Simulation summary

r2SCAN+rVV10 predicts that an F atom (bonded to Si) of intact adsorbed SiF2 on bare Mo(110) (coverage 0.89 per nm²) has a F–Si bond length of 1.59 Å and a height relative to the topmost heavy atom of the surface before adsorption of 3.5 Å.
r2SCAN+rVV10 gives a surface F atom (bonded to Si, and to Al of the adsorbate; 0.5 Å below the adsorbate-free surface's top heavy atom) beside intact adsorbed AlMe2Cl on amorphous SiO2 with 4.1 F per nm² (coverage 0.69 per nm²) (remark: one small patch, and a learned potential made the glass; the surface is metastable, as it has a lower form; at best metastable, as a reacted form is lower) a F–Si bond length of 1.60 Å and a length of the F-Al bond to the adsorbed species of 2.13 Å.
r2SCAN predicts that the Sn_Ge–F_i center in zincblende SiGe (an ordered alloy, charge +1, C1 but nearly Cs symmetry) (remark: the defect has a further local mode, which wasn't calculated) has a d(F–Si) at the defect (64-atom host supercell, 1 k-point) of 1.676 Å and a net μ_spin of 0 μ_B.
r2SCAN+rVV10 gives a surface F atom (bonded to Si, and to Al of the adsorbate; 0.1 Å above the adsorbate-free surface's top heavy atom) beside intact adsorbed AlMe2Cl on Si(100)-(2×1):F with F–Si–Si–F dimers (coverage 0.85 per nm²) (remark: at best metastable, as a reacted form is lower) a F–Si bond length of 1.69 Å and a length of the F-Al bond to the adsorbed species of 1.96 Å.
r2SCAN predicts that the complex formed by F at the C position and vanadium at the Si position in 4H-SiC (4H polytype, charge -1, Cs symmetry) has a F–Si bond length at the defect of 1.613 Å and a net μ_spin of 3 μ_B.